Simulation summary

r²SCANh predicts that Zr4SeS7 [R3m] (remark: doubtful: it includes the strain energy of another functional's geometry) has a ZrS2–ZrSe2 mixing energy (Fd-3m endmembers as reference) of 0.707 meV/atom.